DFT results

## clean monoclinic ZrO2(-111), ordered monolayer of the thiol C8H18S (R-SH → RS* + H*, R = octyl, H* on a surface anion), surface density 4.51 molecules per nm², 2 in each cell
BEEF-vdW on rev-vdW-DF2 geometries results
remark: not checked against measurements; protons moved, so the layer isn't quite the equation's product
reaction energy per molecule relative to the uncoated surface and gas-phase molecules (negative = favorable): -1.07 eV

## clean Rh(111), ordered monolayer of the thiol C12H26S (R-SH → RS* + ½ H2, R = dodecyl), surface density 4.6 molecules per nm², 2 in each cell
optB88-vdW on rev-vdW-DF2 geometries results
remark: not checked against measurements
reaction energy per molecule relative to the uncoated surface and gas-phase molecules (negative = favorable): -3.27 eV

## clean Mo(110), ordered monolayer of the phosphonic acid C8H19O3P (R-PO(OH)2 → RPO3H* + ½ H2, R = octyl), surface density 4.09 molecules per nm², 2 in each cell
optB88-vdW on rev-vdW-DF2 geometries results
remark: not checked against measurements
reaction energy per molecule relative to the uncoated surface and gas-phase molecules (negative = favorable): -3.69 eV

## clean Cu(111), ordered monolayer of the phosphonic acid C6H2F5O3P (R-PO(OH)2 → RPO3H* + ½ H2, R = pentafluorophenyl), surface density 2.6 molecules per nm², 1 in each cell
r²SCAN+rVV10 on rev-vdW-DF2 geometries results
remark: not checked against measurements
reaction energy per molecule relative to the uncoated surface and gas-phase molecules (negative = favorable): -1.61 eV
work function of the bare surface: 4.97 eV

## clean Au(111), ordered monolayer of the thiol C7H8S (R-SH → RS* + ½ H2, R = benzyl), surface density 3.92 molecules per nm², 2 in each cell
rev-vdW-DF2 results
remark: not checked against measurements; without the metal adatoms that real thiolates bind; without the herringbone reconstruction
reaction energy per molecule relative to the uncoated surface and gas-phase molecules (negative = favorable): -0.94 eV
SAM formation energy per area vs the unfunctionalized surface and gas-phase precursor (favorable when negative): -3.7 eV/nm²

## clean Ru(0001), ordered monolayer of the thiol C11H24S (R-SH → RS* + ½ H2, R = undecyl), surface density 4.54 molecules per nm², 2 in each cell
BEEF-vdW on rev-vdW-DF2 geometries results
remark: not checked against measurements
reaction energy per molecule relative to the uncoated surface and gas-phase molecules (negative = favorable): -2.35 eV
work function of the bare surface: 5.23 eV

## bare Cu2O(111), ordered monolayer of the phosphonic acid C11H25O4P (R-PO(OH)2 → RPO3H* + H*, R = 11-hydroxyundecyl, H* on a surface anion), 4.84 molecules per nm², 3 per cell
optB88-vdW on rev-vdW-DF2 geometries results
remark: not checked against measurements; a non-stoichiometric surface may be more stable; not every molecule is bonded to the surface; protons moved, so the layer isn't quite the equation's product; includes a rearrangement of the surface
reaction energy per molecule relative to the uncoated surface and gas-phase molecules (negative = favorable): -3.42 eV

## clean W(110), ordered monolayer of the amine C18H39N (R-NH2 → RNH2*, R = octadecyl), surface density 4.72 molecules per nm², 1 in each cell
optB88-vdW on rev-vdW-DF2 geometries results
remark: not checked against measurements
reaction energy per molecule relative to the uncoated surface and gas-phase molecules (negative = favorable): -3.18 eV